Simulation summary

Calculations on Ba3Te2Se (space group P-3m1) (at 600 K) with r2SCAN+rVV10 yield a lattice thermal conductivity (a) of 2.2 W/(m K), a lattice thermal conductivity (b) of 2.2 W/(m K) and a lattice thermal conductivity (c) of 2.5 W/(m K).
With r2SCAN+rVV10, we obtain for AlScBa₂Se₅ (space group Cmc2₁, orthorhombic) (at 600 K) a lattice thermal conductivity of 1.0 W/(m K), an isotopically pure lattice thermal conductivity of 1.0 W/(m K), a lattice thermal conductivity in 100 nm grains of 0.88 W/(m K), a lattice thermal diffusivity of 0.70 mm²/s, an isochoric heat capacity of 1.46 MJ/(m³ K) and a heat capacity weighted anharmonic linewidth percent of frequency of 3.7.
Calculations on La6RhO12 (space group R-3) (at 600 K) with r2SCAN yield a lattice thermal conductivity of 2.1 W/(m K), an isotopically pure lattice thermal conductivity of 2.1 W/(m K), a lattice thermal conductivity in 100 nm grains of 1.7 W/(m K), a lattice thermal diffusivity of 0.83 mm²/s, an isochoric heat capacity of 2.48 MJ/(m³ K) and a heat capacity weighted anharmonic linewidth percent of frequency of 6.3.
Calculations on CaMg2WN4 (space group Pmn21) (at 300 K) with r2SCAN yield a lattice thermal conductivity (a) of 22 W/(m K), a lattice thermal conductivity (b) of 13 W/(m K) and a lattice thermal conductivity (c) of 17 W/(m K).
With r2SCAN+rVV10, we obtain for RbSb₂ (space group C2/m, monoclinic) (at 300 K) a lattice thermal conductivity (a) of 0.57 W/(m K), a lattice thermal conductivity (b) of 1.4 W/(m K) and a lattice thermal conductivity (c) of 0.61 W/(m K).
Calculations on Al₂Ca₂O₅ (space group Fmmm, orthorhombic) (at 300 K) with r2SCAN yield a lattice thermal conductivity (a) of 6.2 W/(m K), a lattice thermal conductivity (b) of 5.2 W/(m K) and a lattice thermal conductivity (c) of 5.5 W/(m K).
With r2SCAN, we obtain for wurtzite-stannite MnCu₂GeSe₄ (at 300 K) a lattice thermal conductivity (a) of 3.9 W/(m K), a lattice thermal conductivity (b) of 3.2 W/(m K) and a lattice thermal conductivity (c) of 4.0 W/(m K).
Calculations on CoSbS₃ (space group Pnma, orthorhombic) (at 600 K) with r2SCAN yield a lattice thermal conductivity of 1.7 W/(m K), an isotopically pure lattice thermal conductivity of 1.7 W/(m K), a lattice thermal conductivity in 100 nm grains of 1.5 W/(m K), a lattice thermal diffusivity of 0.82 mm²/s, an isochoric heat capacity of 2.13 MJ/(m³ K) and a heat capacity weighted anharmonic linewidth percent of frequency of 4.3.
Calculations on V₂O₃ (space group P1̄, triclinic) (at 300 K) with r2SCAN+U yield a lattice thermal conductivity (a) of 18 W/(m K), a lattice thermal conductivity (b) of 14 W/(m K) and a lattice thermal conductivity (c) of 12 W/(m K).
With r2SCAN+rVV10, we obtain for NbAg₃S₄ (space group P4̄3m, cubic) (at 300 K) a lattice thermal conductivity of 2.1 W/(m K), an isotopically pure lattice thermal conductivity of 2.1 W/(m K), a lattice thermal conductivity in 100 nm grains of 1.2 W/(m K), a lattice thermal diffusivity of 1.5 mm²/s, an isochoric heat capacity of 1.41 MJ/(m³ K) and a heat capacity weighted anharmonic linewidth percent of frequency of 3.5.
Calculations on Pd₃K₂Se₄ (space group Fddd, orthorhombic) (at 300 K) with r2SCAN+rVV10 yield a lattice thermal conductivity of 1.1 W/(m K), an isotopically pure lattice thermal conductivity of 1.2 W/(m K), a lattice thermal conductivity in 100 nm grains of 0.98 W/(m K), a lattice thermal diffusivity of 0.71 mm²/s, an isochoric heat capacity of 1.60 MJ/(m³ K) and a heat capacity weighted anharmonic linewidth percent of frequency of 2.5.
With r2SCAN+rVV10, we obtain for ordered MoSe₁.₅S₀.₅ (space group P6̄m2, hexagonal) (at 300 K) a lattice thermal conductivity of 41 W/(m K), an isotopically pure lattice thermal conductivity of 46 W/(m K), a lattice thermal conductivity in 100 nm grains of 17 W/(m K), a lattice thermal diffusivity of 22 mm²/s, an isochoric heat capacity of 1.86 MJ/(m³ K) and a heat capacity weighted anharmonic linewidth percent of frequency of 0.27.
Calculations on Ca₉O₂F₁₄ (space group P3̄, trigonal) (at 300 K) with r2SCAN yield a lattice thermal conductivity of 2.8 W/(m K), an isotopically pure lattice thermal conductivity of 2.8 W/(m K), a lattice thermal conductivity in 100 nm grains of 2.3 W/(m K), a lattice thermal diffusivity of 1.1 mm²/s, an isochoric heat capacity of 2.47 MJ/(m³ K) and a heat capacity weighted anharmonic linewidth percent of frequency of 3.7.
Calculations on AuAlS2 (space group P63/mmc) (at 300 K) with r2SCAN yield a lattice thermal conductivity of 18 W/(m K), an isotopically pure lattice thermal conductivity of 18 W/(m K), a lattice thermal conductivity in 100 nm grains of 9.6 W/(m K), a lattice thermal diffusivity of 9.8 mm²/s, an isochoric heat capacity of 1.86 MJ/(m³ K) and a heat capacity weighted anharmonic linewidth percent of frequency of 1.3.
With r2SCAN+rVV10, we obtain for ordered SrSe₀.₅S₀.₅ (space group R3̄m, rhombohedral) (at 300 K) a lattice thermal conductivity of 8.4 W/(m K), an isotopically pure lattice thermal conductivity of 8.5 W/(m K), a lattice thermal conductivity in 100 nm grains of 5.6 W/(m K), a lattice thermal diffusivity of 6.1 mm²/s, an isochoric heat capacity of 1.38 MJ/(m³ K) and a heat capacity weighted anharmonic linewidth percent of frequency of 0.92.
With r2SCAN, we obtain for alpha-V₂Mg₂O₇ (at 300 K) a lattice thermal conductivity (a) of 6.6 W/(m K), a lattice thermal conductivity (b) of 7.4 W/(m K) and a lattice thermal conductivity (c) of 6.6 W/(m K).
Calculations on Mg₂Si₂As₃P (space group C2, monoclinic) (at 300 K) with r2SCAN yield a lattice thermal conductivity (a) of 18 W/(m K), a lattice thermal conductivity (b) of 17 W/(m K) and a lattice thermal conductivity (c) of 18 W/(m K).
With r2SCAN, we obtain for CdGa4As4Se (space group R3m) (at 600 K) a lattice thermal conductivity (a) of 6.3 W/(m K), a lattice thermal conductivity (b) of 6.3 W/(m K) and a lattice thermal conductivity (c) of 2.4 W/(m K).
Calculations on YScAs₂O₈ (space group I4̄m2, tetragonal) (at 300 K) with r2SCAN yield a lattice thermal conductivity (a) of 6.6 W/(m K), a lattice thermal conductivity (b) of 6.6 W/(m K) and a lattice thermal conductivity (c) of 8.2 W/(m K).
Calculations on LiNbO3-type ZnPbO₃ (space group R3c, rhombohedral) (at 300 K) with r2SCAN yield a lattice thermal conductivity (a) of 5.6 W/(m K), a lattice thermal conductivity (b) of 5.6 W/(m K) and a lattice thermal conductivity (c) of 5.3 W/(m K).
Calculations on Cr₂P₃O₁₁ (space group C2/c, monoclinic) (at 300 K) with r2SCAN+U yield a lattice thermal conductivity (a) of 5.1 W/(m K), a lattice thermal conductivity (b) of 4.6 W/(m K) and a lattice thermal conductivity (c) of 6.6 W/(m K).
Calculations on ordered ZnTe₀.₅Se₀.₅ (space group R3m, rhombohedral) (at 300 K) with r2SCAN+rVV10 yield a lattice thermal conductivity (a) of 12 W/(m K), a lattice thermal conductivity (b) of 12 W/(m K) and a lattice thermal conductivity (c) of 12 W/(m K).
With r2SCAN, we obtain for BaSr2Y6O12 (space group P-6) (at 600 K) a lattice thermal conductivity (a) of 1.4 W/(m K), a lattice thermal conductivity (b) of 1.4 W/(m K) and a lattice thermal conductivity (c) of 2.6 W/(m K).
Calculations on YSbSe3 (space group P21/m) (at 300 K) with r2SCAN+rVV10 yield a lattice thermal conductivity of 3.2 W/(m K), an isotopically pure lattice thermal conductivity of 3.2 W/(m K), a lattice thermal conductivity in 100 nm grains of 2.0 W/(m K), a lattice thermal diffusivity of 2.2 mm²/s, an isochoric heat capacity of 1.41 MJ/(m³ K) and a heat capacity weighted anharmonic linewidth percent of frequency of 1.4.
With r2SCAN, we obtain for SrP3 (space group C2/m) (at 300 K) a lattice thermal conductivity of 2.8 W/(m K), an isotopically pure lattice thermal conductivity of 2.8 W/(m K), a lattice thermal conductivity in 100 nm grains of 1.9 W/(m K), a lattice thermal diffusivity of 1.7 mm²/s, an isochoric heat capacity of 1.63 MJ/(m³ K) and a heat capacity weighted anharmonic linewidth percent of frequency of 1.4.
Calculations on BaGe₂F₆ (space group C2/c, monoclinic) (at 300 K) with r2SCAN yield a lattice thermal conductivity of 0.74 W/(m K), an isotopically pure lattice thermal conductivity of 0.74 W/(m K), a lattice thermal conductivity in 100 nm grains of 0.68 W/(m K), a lattice thermal diffusivity of 0.36 mm²/s, an isochoric heat capacity of 2.06 MJ/(m³ K) and a heat capacity weighted anharmonic linewidth percent of frequency of 7.2.
With r2SCAN+rVV10, we obtain for ScSr₃P₃ (space group Pnma, orthorhombic) (at 600 K) a lattice thermal conductivity (a) of 0.84 W/(m K), a lattice thermal conductivity (b) of 1.7 W/(m K) and a lattice thermal conductivity (c) of 1.1 W/(m K).
With r2SCAN, we obtain for VMg₂SbO₆ (space group R3, rhombohedral) (at 300 K) a lattice thermal conductivity of 12 W/(m K), an isotopically pure lattice thermal conductivity of 12 W/(m K), a lattice thermal conductivity in 100 nm grains of 7.1 W/(m K), a lattice thermal diffusivity of 4.2 mm²/s, an isochoric heat capacity of 2.91 MJ/(m³ K) and a heat capacity weighted anharmonic linewidth percent of frequency of 1.2.
Calculations on double perovskite MnNiY₂O₆ (at 600 K) with r2SCAN+U yield a lattice thermal conductivity (a) of 3.7 W/(m K), a lattice thermal conductivity (b) of 3.6 W/(m K) and a lattice thermal conductivity (c) of 3.8 W/(m K).
With r2SCAN+rVV10, we obtain for YSb₃S₆ (space group P2₁/m, monoclinic) (at 300 K) a lattice thermal conductivity of 1.7 W/(m K), an isotopically pure lattice thermal conductivity of 1.7 W/(m K), a lattice thermal conductivity in 100 nm grains of 1.3 W/(m K), a lattice thermal diffusivity of 1.1 mm²/s, an isochoric heat capacity of 1.57 MJ/(m³ K) and a heat capacity weighted anharmonic linewidth percent of frequency of 4.1.
Calculations on V₂FeO₆ (space group C2/m, monoclinic) (at 300 K) with r2SCAN+U yield a lattice thermal conductivity (a) of 3.9 W/(m K), a lattice thermal conductivity (b) of 6.8 W/(m K) and a lattice thermal conductivity (c) of 3.6 W/(m K).
Calculations on RhInBa₃O₆ (space group R3̄c, rhombohedral) (at 300 K) with r2SCAN yield a lattice thermal conductivity (a) of 4.7 W/(m K), a lattice thermal conductivity (b) of 4.7 W/(m K) and a lattice thermal conductivity (c) of 8.1 W/(m K).